Within DFT (r2SCAN), Sr$_3$Ga$_3$Ge$_2$TaO$_{14}$ in P321, #150 is found to have a density of 5.43 g/cm^3, a formation energy ΔE$_{cp}$ relative to the most competing phases of -18 meV atom⁻¹ and a cohesive energy of the solid of 5.62 eV atom⁻¹.

SrNb6O16 in Amm2 was studied in DFT (r2SCAN), where its density equals 5.04 g/cm^3, its formation energy ΔE$_{cp}$ relative to the most competing phases equals 19 meV atom⁻¹ and its cohesive energy of the solid equals 6.70 eV atom⁻¹.

Within DFT (r2SCAN), SrGd2O4 in Pnma is found to have a density of 7.31 g/cm^3, a formation energy ΔE$_{cp}$ relative to the most competing phases of -1 meV atom⁻¹ and a cohesive energy of the solid of 6.54 eV atom⁻¹.

Within DFT-PBEsol, Y16Hf15AsO56 in R-3m is found to have a density of 7.51 g/cm^3 and a formation energy ΔE$_{cp}$ relative to the most competing phases of 60 meV atom⁻¹.

Within DFT (r2SCAN), GdPt$_2$Sn in P6$_3$/mmc, #194 is found to have a density of 13.50 g/cm^3, a formation energy ΔE$_{cp}$ relative to the most competing phases of -18 meV atom⁻¹, a cohesive energy of the solid of 5.69 eV atom⁻¹ and a density of states at the Fermi level of 0.45 per eV per atom.

Within DFT (r2SCAN), Fe$_4$GeAs$_3$ in Pm, #6 is found to have a density of 7.74 g/cm^3, a formation energy ΔE$_{cp}$ relative to the most competing phases of 59 meV atom⁻¹, a cohesive energy of the solid of 3.94 eV atom⁻¹ and a density of states at the Fermi level of 0.49 per eV per atom.

When CuInSe2 (I-42d) is measured, the density is 5.77 g/cm³ (chalcopyrite). Within DFT (r2SCAN), α-copper indium diselenide is found to have a density of 5.68 g/cm^3, a formation energy ΔE$_{cp}$ relative to the most competing phases of -35 meV atom⁻¹ and a density of states at the Fermi level of 0.00 per eV per atom.

CaZnGeO$_4$ in Pnma, #62 was studied in r²SCAN+U, where its density equals 4.45 g/cm^3 and its formation energy ΔE$_{cp}$ relative to the most competing phases equals 18 meV atom⁻¹.

CsCl-type HfRh was studied in DFT (r2SCAN), where its density equals 13.56 g/cm^3, its cohesive energy of the solid equals 6.78 eV atom⁻¹ and its density of states at the Fermi level equals 0.864 per eV per atom.

Within DFT (r2SCAN), LiRh$_{31}$ in Pm$\bar{3}$m, #221 is found to have a density of 12.14 g/cm^3, a formation energy ΔE$_{cp}$ relative to the most competing phases of 11 meV atom⁻¹, a cohesive energy of the solid of 5.30 eV atom⁻¹ and a density of states at the Fermi level of 1.16 per eV per atom.

SrSn3Se4 in Pm was studied in r²SCAN+rVV10, where its density equals 5.66 g/cm^3, its formation energy ΔE$_{cp}$ relative to the most competing phases equals 31 meV atom⁻¹ and its cohesive energy of the solid equals 3.80 eV atom⁻¹.

Within r²SCAN+rVV10, InGaO$_3$ II is found to have a density of 6.76 g/cm^3, a formation energy ΔE$_{cp}$ relative to the most competing phases of -6 meV atom⁻¹ and a cohesive energy of the solid of 4.88 eV atom⁻¹.

Within DFT (r2SCAN), Ta$_4$NbC$_4$ in I4/m, #87 is found to have a density of 13.12 g/cm^3, a formation energy ΔE$_{cp}$ relative to the most competing phases of 11 meV atom⁻¹, a cohesive energy of the solid of 8.34 eV atom⁻¹ and a density of states at the Fermi level of 0.33 per eV per atom.

MgPtIn in Pnma, #62 was studied in r²SCAN+rVV10, where its density equals 9.98 g/cm^3, its formation energy ΔE$_{cp}$ relative to the most competing phases equals 34 meV atom⁻¹, its cohesive energy of the solid equals 4.16 eV atom⁻¹ and its density of states at the Fermi level equals 0.31 per eV per atom.

Within DFT (r2SCAN), CuMgV$_2$O$_7$ in P2/c, #13 is found to have a density of 3.69 g/cm^3, a formation energy ΔE$_{cp}$ relative to the most competing phases of 11 meV atom⁻¹ and a cohesive energy of the solid of 5.49 eV atom⁻¹.

In$_4$Se$_5$S in C2/m, #12 was studied in r²SCAN+rVV10, where its density equals 5.86 g/cm^3, its formation energy ΔE$_{cp}$ relative to the most competing phases equals 65 meV atom⁻¹, its cohesive energy of the solid equals 3.34 eV atom⁻¹ and its density of states at the Fermi level equals 0.01 per eV per atom.

Within r²SCAN+rVV10, LuIrBr in P-3m1 is found to have a density of 9.67 g/cm^3, a formation energy ΔE$_{cp}$ relative to the most competing phases of 131 meV atom⁻¹, a cohesive energy of the solid of 5.85 eV atom⁻¹ and a density of states at the Fermi level of 0.34 per eV per atom.

Within DFT (r2SCAN), Ce$_2$Fe$_{12}$Co$_5$ in R$\bar{3}$m, #166 is found to have a density of 7.97 g/cm^3, a formation energy ΔE$_{cp}$ relative to the most competing phases of 125 meV atom⁻¹, a cohesive energy of the solid of 4.62 eV atom⁻¹ and a density of states at the Fermi level of 0.98 per eV per atom.

Within r²SCAN+rVV10, Sr$_2$MnAs$_2$ in Cmc2$_1$, #36 is found to have a density of 4.59 g/cm^3, a formation energy ΔE$_{cp}$ relative to the most competing phases of 30 meV atom⁻¹ and a cohesive energy of the solid of 3.85 eV atom⁻¹.

Zn$_2$TeS in Cm, #8 was studied in DFT (r2SCAN), where its density equals 5.08 g/cm^3, its formation energy ΔE$_{cp}$ relative to the most competing phases equals 50 meV atom⁻¹ and its cohesive energy of the solid equals 2.77 eV atom⁻¹.

Within DFT (r2SCAN), Ti4Ge3Si in P21/m is found to have a density of 5.81 g/cm^3, a formation energy ΔE$_{cp}$ relative to the most competing phases of 32 meV atom⁻¹, a cohesive energy of the solid of 5.04 eV atom⁻¹ and a density of states at the Fermi level of 0.22 per eV per atom.

SrAu$_2$GeSe$_4$ in I222, #23 was studied in r²SCAN+rVV10, where its density equals 6.84 g/cm^3, its formation energy ΔE$_{cp}$ relative to the most competing phases equals 33 meV atom⁻¹ and its cohesive energy of the solid equals 3.76 eV atom⁻¹.

Within PBE0, Zn$_7$Hf$_8$VF$_{48}$ in R$\bar{3}$, #148 is found to have a density of 4.50 g/cm^3 and a formation energy ΔE$_{cp}$ relative to the most competing phases of 0 meV atom⁻¹.

Within r²SCAN+rVV10, thionyl fluoride in P2$_1$/c, #14 is found to have a density of 2.40 g/cm^3, a formation energy ΔE$_{cp}$ relative to the most competing phases of -36 meV atom⁻¹ and a cohesive energy of the solid of 3.58 eV atom⁻¹.